Calculated properties

We ran PBEsol on a mercury atom occupying an aluminum lattice site (Hg_{Al}) in B8 AlAs (on 1 of 18 sublattice sites) and found that its substitutional energy is 1.58 eV.

We ran optB86b-vdW on a tin atom occupying an arsenic lattice site (Sn_{As}) (site 1 of 3) in Al6PAs5 (C222) (on 1 of 10 sublattice sites) (remark: doubtful: it includes the strain energy of another functional's geometry) and found that its substitutional energy is 2.34 eV.

When a ruthenium atom occupying a tin lattice site (Ru_{Sn}) in ilmenite CdSnO3 (R-3) (on 1 of 8 sublattice sites) is calculated with r2SCAN, the substitutional energy is 2.61 eV.

When an antimony atom occupying a niobium lattice site (Sb_{Nb}) in Ta4NbCN4 (P3m1) (on 1 of 4 sublattice sites) is calculated with MS-B86bl (remark: doubtful: it includes the strain energy of another functional's geometry), the substitutional energy is 5.01 eV.

We ran BEEF-vdW on Hg substituting for In in alpha′-Ag3In (Pm-3m) (1 in 8) and found that its substitutional energy is 0.32 eV.

We ran GAM on an antimony atom occupying a selenium lattice site (Sb_{Se}) (next to 4 Hg) in BeHg3Se2Te2 (Pmm2) (on 1 of 8 sublattice sites) and found that its substitutional energy is 1.01 eV.

When a germanium atom occupying an oxygen lattice site (Ge_{O}) (site 3 of 4) in mullite-type Bi2Al4O9 (on 1 of 18 sublattice sites) is calculated with r2SCAN, the substitutional energy is 9.89 eV.

We ran PET-OMat-S (machine-learned potential) on Se substituting for N in InN (F-43m) (1 in 16) and found that its substitutional energy is -0.21 eV.

We ran r²SCAN+rVV10 on a cadmium atom occupying a chromium lattice site (Cd_{Cr}) in C15 NbCr2 (Fd-3m) (on 1 of 16 sublattice sites) (remark: doubtful: it includes the strain energy of another functional's geometry) and found that its substitutional energy is 1.61 eV.

When a phosphorus atom occupying a sulfur lattice site (P_{S}) (site 1 of 2) in Pb5S3Se2 (C2/m) (on 1 of 9 sublattice sites) is calculated with PET-OMat-S (machine-learned potential), the substitutional energy is 1.54 eV.

When a gallium atom occupying a tin lattice site (Ga_{Sn}) in ZrPt6Sn (P4/mmm) (on 1 of 4 sublattice sites) is calculated with PET-OMat-S (machine-learned potential), the substitutional energy is -0.34 eV.

When a cadmium atom occupying an aluminum lattice site (Cd_{Al}) in AlTiNbO6 (Cc) (on 1 of 4 sublattice sites) is calculated with BEEF-vdW (remark: doubtful: it includes the strain energy of another functional's geometry), the substitutional energy is 5.83 eV.